LDA on r²SCAN+rVV10 geometries gives a vacuum-separated Hf<sub>0.5</sub>Zr<sub>0.5</sub>O<sub>2</sub> (101) slab containing 6 cation planes and constructed from the tetragonal structure (space group P42/nmc) (hkl for a, b, c = 3.6, 3.6, 5.2 Å, Hf and Zr on alternating planes, no adsorbates, 2 Sc_Hf and 1 V_O in each 45 Å² surface cell, dopants in the first subsurface cation layer) (remark: the same calculation in r2SCAN+rVV10 missed its lab check; the doped film is only metastable; the doped film is only metastable with the dopants in the middle; includes a rearrangement of a face with the dopants in the middle) a ΔE<sub>seg</sub> from the slab center, negative if favorable of -0.513 eV per Sc.